Relaxed structures from a DFT study of these cases:
- bulk wurtzite AlN; stress-free
- bulk fcc Pt; stress-free
- a shorted capacitor of wurtzite AlN (0001) between Pt(111) electrodes; 8 cation planes thick, fcc Pt strained to fit the film, abrupt single-domain model

They can include metastable forms, forms that only their symmetry keeps from distorting, and reference structures, such as a clean host or a free molecule. Many lattices were held, and may come from another functional. Learned potentials proposed many of the starting structures, and made any amorphous part.

A periodic stack of film and electrode (24 Al, 23 N, 1 O and 20 Pt atoms), relaxed in r2SCAN+rVV10 with its third lattice vector free:
68
Lattice="0 5.3705 0 -4.651 2.6853 0 0.5798 -2.5399 32.1188" pbc="T T T"
Al -1.459 2.498 0.022
Al -4.561 7.872 0.022
N -3.011 5.185 1.816
N -1.461 2.496 1.915
N -4.565 7.871 1.914
Al -1.474 0.702 2.46
Al -3.012 3.407 2.454
Al -4.551 6.073 2.454
N -1.472 0.703 4.363
N -3.014 3.402 4.359
N -4.557 6.074 4.359
Al 0.086 -0.187 4.93
Al -1.464 2.499 4.929
Al -3.015 5.183 4.951
N 0.085 -0.187 6.837
N -1.465 2.499 6.837
N -3.016 5.183 6.85
Al -1.464 0.709 7.418
Al -3.016 3.391 7.419
Al 0.083 3.395 7.418
N -1.464 0.708 9.323
N -3.015 3.391 9.324
N 0.085 3.393 9.323
Al 0.085 -0.188 9.901
Al -1.464 2.497 9.901
Al -3.016 5.183 9.899
N 0.087 -0.187 11.805
N -1.463 2.499 11.805
N -3.015 5.184 11.804
Al -1.463 0.708 12.38
Al -3.014 3.393 12.38
Al 0.086 3.395 12.383
N -1.465 0.704 14.282
N -3.01 3.399 14.281
N 0.091 3.392 14.289
Al -3.01 5.182 14.823
Al 0.092 -0.179 14.871
Al -1.466 2.492 14.872
N 0.108 -0.182 16.749
N -1.454 2.484 16.75
O -3.031 5.196 16.694
Al 0.053 3.417 17.401
Al -1.397 0.716 17.544
Al -2.985 3.337 17.546
Pt -2.061 4.649 19.601
Pt 0.244 0.658 19.739
Pt -2.104 1.96 19.732
Pt 0.249 3.313 19.795
Pt -1.263 0.569 22.204
Pt -3.578 1.918 22.206
Pt -1.245 3.255 22.181
Pt -3.573 4.589 22.231
Pt -0.075 -1.373 24.585
Pt -2.402 2.652 24.586
Pt -2.407 -0.034 24.657
Pt -0.081 1.306 24.67
Pt -1.22 3.321 26.921
Pt -3.602 1.958 26.979
Pt -1.217 0.664 27.1
Pt -3.514 4.664 27.106
Pt -2.408 2.653 29.216
Pt -0.19 -1.429 29.51
Pt -2.441 0.078 29.538
Pt 0.002 1.235 29.544
N -2.427 0.793 31.592
N -4.032 3.572 31.593
N -0.825 3.571 31.568
Al -2.429 2.645 31.974

A periodic stack of film and electrode (24 Al, 23 N, 1 O and 20 Pt atoms), relaxed in r2SCAN+rVV10 with its third lattice vector free:
68
Lattice="0 5.3705 0 -4.651 2.6853 0 -1.5219 -2.4693 32.2979" pbc="T T T"
Al -3.038 5.234 0.013
Al -4.59 7.923 0.012
N -1.513 2.536 1.834
N -4.595 2.554 1.9
N -3.038 5.23 1.9
Al -4.608 6.119 2.449
Al -1.496 0.764 2.473
Al -3.04 3.437 2.472
N -1.496 0.757 4.364
N -3.042 3.435 4.364
N -4.603 6.119 4.351
Al -4.597 2.54 4.944
Al -3.049 5.228 4.944
Al -1.496 2.543 4.957
N -4.598 2.538 6.84
N -1.497 2.54 6.848
N -3.049 5.225 6.84
Al -1.498 0.747 7.431
Al -3.049 3.435 7.431
Al -4.597 6.12 7.433
N -1.498 0.749 9.327
N -3.049 3.435 9.327
N -4.598 6.12 9.327
Al -4.599 2.539 9.917
Al -1.498 2.54 9.915
Al -3.049 5.225 9.916
N -4.599 2.539 11.812
N -1.497 2.54 11.811
N -3.049 5.226 11.811
Al -1.498 0.75 12.399
Al -3.048 3.436 12.399
Al -4.598 6.12 12.404
N -1.499 0.751 14.293
N -3.048 3.437 14.294
N -4.598 6.12 14.304
Al -4.6 2.547 14.884
Al -1.504 2.539 14.887
Al -3.043 5.224 14.891
N -4.601 2.543 16.778
N -1.503 2.541 16.786
N -3.043 5.225 16.794
Al -1.49 0.756 17.446
Al -3.058 3.433 17.442
Al -4.601 6.122 17.368
Pt -4.634 3.639 19.724
Pt -2.29 -0.405 19.764
Pt -4.636 0.936 19.838
Pt -2.329 2.284 19.763
Pt -1.458 0.851 22.191
Pt -3.782 4.875 22.209
Pt -3.792 2.194 22.285
Pt -1.473 3.534 22.284
Pt -2.647 0.264 24.578
Pt -4.982 4.299 24.561
Pt -4.973 1.609 24.724
Pt -2.656 2.954 24.74
Pt -3.819 -0.391 26.918
Pt -1.49 0.955 26.906
Pt -1.485 -1.725 27.185
Pt -3.81 2.297 27.196
Pt -2.649 0.294 29.306
Pt -5.031 4.294 29.287
Pt -4.953 1.545 29.646
Pt -2.718 3.046 29.652
N -4.602 1.009 31.739
N -3.004 3.611 31.738
O -6.103 3.667 32.02
Al -3.027 0.073 32.196
